crystal, case, method, remark, Al 2p3/2 BE shift from the substrate signal [eV], ΔBE_initial(Al 2p3/2) vs. substrate peak [eV], core-hole screening contribution to the Al 2p3/2 BE shift relative to the substrate signal [eV]
"bare, unpassivated (0001) surface of the α polymorph of Al2O3", "surface Al atom (bonded to 3 O, and to Cl of the adsorbate; 0.2 Å above the adsorbate-free surface's top heavy atom; one of 2 alike) beside intact adsorbed SiH2Cl2, at a coverage of 0.73/nm²", r2SCAN ΔSCF on r2SCAN+rVV10 geometries, "its lab check passed, but had no case like this; at best metastable, as a reacted form is lower", 0.22, -0.12, 0.34